diamond (carbon), zinc interstitial, charge -1, 1 unpaired electron, no free-carrier scattering by HSE06 (partly with r2SCAN force constants) + T-matrix and Boltzmann transport (remark: the same calculation in r2SCAN missed its lab check on dopants that give free carriers; leaves out scattering by the defect's spin or reorientation; from a small supercell, whose images affect the defect strongly) => critical defect density nc for a 10% loss of lattice thermal conductivity (LTC) at 300 K 9.3e+17 cm⁻³, critical defect density nc for a 50% loss of lattice thermal conductivity (LTC) at 300 K 1.3e+19 cm⁻³
3C-silicon carbide (space group F-43m, cubic), zinc interstitial, charge +2, no free-carrier scattering by HSE06 (partly with r2SCAN force constants) + T-matrix and Boltzmann transport (remark: the same calculation in r2SCAN missed its lab check on dopants that give free carriers; the defect's scattering is probably a little low; may not be converged in the phonon mesh) => critical defect density nc for a 10% loss of lattice thermal conductivity (LTC) at 300 K 2.3e+18 cm⁻³, critical defect density nc for a 50% loss of lattice thermal conductivity (LTC) at 300 K 4.8e+19 cm⁻³